amorphous SiO₂ with 4.1 × 10¹⁴ F atoms/cm², MoCl5 adsorbed, in-plane cell area 1.45 nm² by r2SCAN+rVV10 (remark: not checked against measurements; one patch of a glass that a learned potential made; the slab has a lower form) -> E_ads of the molecule (negative = bound) -0.67 eV